Calculated properties

r2SCAN run on YScSe2 (R3m) finished: yttrium 4d density of states at the Fermi energy per eV per yttrium atom = 0.34, scandium 3d density of states at the Fermi energy per eV per scandium atom = 0.48, selenium 4p density of states at the Fermi energy per eV per selenium atom = 0.022
r2SCAN run on intermetallic La4ScZn (P4/mmm, no. 123) finished: lanthanum 5d density of states at the Fermi energy per eV per lanthanum atom = 0.99, lanthanum 4f density of states at the Fermi energy per eV per lanthanum atom = 0.11, scandium 3d density of states at the Fermi energy per eV per scandium atom = 0.95, zinc 3d density of states at the Fermi energy per eV per zinc atom = 0.014